Calculated properties

With B2GP-PLYP-D3(BJ)//ωB97X-D3(BJ), we obtain for the gas-phase ion-pair formation e⁻ + GeH3(OH) → GeH2(OH)⁺ + H⁻ + e⁻ (remark: not checked against measurements) a thermochemical reaction threshold ΔE(0 K) of 10.41 eV.
Calculations on tetragonal (P42/nmc) Hf0.5Zr0.5O2 doped with 12.5 at.% Ti (cation basis) (+2% biaxial strain relative to the polar phase's (001) plane, lowest-energy orientation for this phase, one Hf14Zr14Ti4O64 SQS cell) with LDA (remark: the same calculation in r2SCAN+rVV10 missed its lab check; the tetragonal cell is distorted, and is tetragonal only on average) yield an average low-frequency dielectric constant at constant strain of 33.5, a strain-clamped static relative permittivity normal to the film, fourfold axis perpendicular to the film normal of 39.6, a lowest principal static κ at fixed strain of 20.2, an intermediate principal value of the clamped static dielectric tensor of 39.5 and a maximum principal value of the clamped static dielectric tensor (constant strain) of 40.8.
Calculations on the SnS-type SnSe monolayer (at -2% strain along the armchair axis with the other axis held, uniform polarization reversal at fixed lattice, s is the path length over all atoms) with r²SCAN+rVV10 (remark: not checked against measurements) yield an E_rel at s = 0.08 Å (reference: s = 0) of 3.9 meV per 4-atom cell, an E_rel at s = 0.17 Å (reference: s = 0) of 17.4 meV per 4-atom cell, an E_rel at s = 0.24 Å (reference: s = 0) of 27.5 meV per 4-atom cell, an E_rel at s = 0.36 Å (reference: s = 0) of 37.1 meV per 4-atom cell and an E_rel at s = 0.42 Å (reference: s = 0) of 37.3 meV per 4-atom cell.
Calculations on (001)-oriented polar orthorhombic Hf0.5Zr0.5O2 (space group Pca2_1) between short-circuited oxygen-terminated IrO2(100) electrodes (8 cation planes thick, ordered alloy, rutile IrO2 strained to fit the film, abrupt single-domain model, polarization counted from cubic fluorite, polarized from bottom to top, with one O moved from the film's outermost layer into the electrode at the bottom interface, one per 79 Å², neutral cell) with r²SCAN+rVV10 (remark: not checked against measurements; the defect is spread over several sites; the film became distorted at an interface) yield a ΔN_e (Bader, defect to bottom electrode's own atoms) of 0.31, a ΔN_e (Bader, defect to top electrode's own atoms) of 0.10, a Bader charge of the moved O of -0.43 e and a depth of the moved O past the electrode's first metal plane of 2.96 Å.
Calculations on the reaction O-H* + AlCl3 → O-AlCl2* + HCl (first ligand exchange) on silanol-terminated SiO2(101) in the α-cristobalite structure, α_OH = 4.9 OH/nm² (single silanols only) (lateral cell area of 1.63 nm²) with transition-state theory on RPBE//r²SCAN+rVV10 (remark: r2SCAN+rVV10 missed its lab check on barriers; a lower path may exist) yield a log10 k (s⁻¹) for barrier crossing from the adsorbed state, 100 °C of 2.1, a log10 k (s⁻¹) for barrier crossing from the adsorbed state, 200 °C of 4.2, a log10 k (s⁻¹) for barrier crossing from the adsorbed state, 300 °C of 5.6 and a log10 k (s⁻¹) for barrier crossing from the adsorbed state, 400 °C of 6.5.
With r²SCAN+rVV10, we obtain for initially bare Si0.5Ge0.5(100), with buckled dimers (p(2×2)), after adsorbing 6.5 HCl per nm² (A = 1.23 nm² per surface cell) (remark: a rebuilt layer, which a real surface needn't reach; one random arrangement of the alloy) a mean net atomic charge (Bader) before modification, surface Si that gains 1 added H neighbours of 0.10 e, a mean net atomic charge (Bader) after modification, surface Si with 1 added H neighbors of 0.87 e, an average bond length d_avg of unbroken back bonds to Ge and Si (pre-modification, surface Si that bonds to 1 added H) of 2.386 Å and an average length of intact back bonds to Ge and Si after modification, for surface Si bonded to 1 added H of 2.374 Å.
With r²SCAN ΔSCF on r²SCAN+rVV10 geometries, we obtain for an O atom (bonded to H and C, and to Rh of the surface) of intact adsorbed EtOH on adsorbate-free Rh(111) (coverage 1.01 × 10¹⁴ cm⁻²) (remark: not checked against measurements) a core-level O 1s binding-energy shift (relative to O bonded to H and C in gaseous EtOH, after adding the adsorbate-free surface's work function) of -0.88 eV, an initial-state part of the O 1s shift (relative to O bonded to H and C in gaseous EtOH, after adding the adsorbate-free surface's work function) of 2.44 eV and a final-state (screening) part of the O 1s shift (relative to O bonded to H and C in gaseous EtOH, after adding the adsorbate-free surface's work function) of -3.32 eV.
Calculations on the dissociation step *CHNH2 → *NH2 + *CH on the (111) facet of Ir with rev-vdW-DF2 yield a carbon-nitrogen distance in the activated complex (bond being broken) of 2.24 Å, a TS imaginary mode frequency with a frozen slab (absolute value) of 412 cm^-1, a net charge on the adsorbate at the saddle point (Bader partitioning) of -0.37 e and a change in forward activation energy on including zero-point energy of -0.14 eV.